First-principles data

atomic silicon adsorbed as a layer on Mo(321), slab area 1.11 × 10⁻¹⁴ cm² per cell
functional: rev-vdW-DF2
WF at 0.9 per nm²: 4.55 eV
layer-averaged Bader charge of the adsorbates at a surface density of 0.9 nm⁻²: -0.41 e
WF at 2.7 per nm²: 4.76 eV
layer-averaged Bader charge of the adsorbates at a surface density of 2.7 nm⁻²: -0.41 e
WF at 5.4 per nm²: 4.76 eV
layer-averaged Bader charge of the adsorbates at a surface density of 5.4 nm⁻²: -0.33 e